DFT results

Ta6Mo5Co [Immm], (001) surface, 6.7 Å film; PBEsol+SOC; magnetic moment 0.1 μB per atom
monoclinic Fe5Pd7 [C2/m, monoclinic]; r²SCAN+rVV10; magnetic moment 1.5 μB per atom